DFT results

Q: What does DFT (r2SCAN) give for amorphous Si₂₀.₇Al₁₄.₈Ti₃.₅O₄₁.₄N₁₉.₅ (remark: a learned potential made the glass)?
A: The calculated Eg (with band tails) is 2.018 eV.